Simulation summary

crystal & space group & method & calculated band gap [eV] \\
\hline
α-AgSO$_{4}$ & C2/c & HSE06 hybrid DFT & 1.9 \\